Task: estimate the HSE06 result for La2Zr2O5Te2 in #139 (pressurized to 6 GPa).
Answer: calculated direct band gap 1.501 eV

Task: estimate the r2SCAN result for L12 Pt3In in #221 (+1.6% biaxial strain parallel to (111), zero out-of-plane strain).
Answer: calculated band gap 0.00 eV
As measured, unstrained Pt3In (Cu3Au type, Pm-3m) has a band gap of 0 eV (a metal, no gap).

Task: estimate the HSE06 result for ordered Hg0.2Zn0.8S0.2Se0.8 in #160 ((10-10) in-plane biaxial strain of +1%).
Answer: volume per atom 23.9 Å³ per atom

Q: What does TASK give for ordered Sn0.2Si0.8 in #166 (fixed GeSi4 cell)?
A: The calculated direct band gap is 1.143 eV.